Calculated properties

According to r²SCAN, chalcopyrite cadmium silicon arsenide has a cell volume per atom of 24 Å^3/atom.

At the PET-OMat-S+D3(BJ) (machine-learned potential) level, tetragonal K5HBr4 (space group I4/mmm) shows a lowest zone-centre optic mode frequency (negative when imaginary) of -32.24 cm-1.

At the r²SCAN level, a neutral missing tin atom in orthorhombic ScZnSn (space group Pnma) (24-atom cell) shows an electronic DOS in a window of about ±0.4 eV centered on the Fermi energy of 0.514 states/eV per atom.

According to PBEsol+DMFT, tetragonal YCo2Ge2 (space group P4/nmm) has a highest long-lived on-site d-electron moment in the paramagnetic (PM) phase of 0.183 Bohr magnetons, a largest instantaneous d-electron local moment of 1.425 Bohr magnetons and a m*/m_band of 1.289.